Simulation summary

CoNiSi₄ (P4/mmm)
functional: r²SCAN
single-axis rms displacement u_rms (Co, 298 K): 0.059 angstrom
single-axis rms displacement u_rms (Ni, 298 K): 0.063 angstrom
single-axis rms displacement u_rms (Si, 298 K): 0.065 angstrom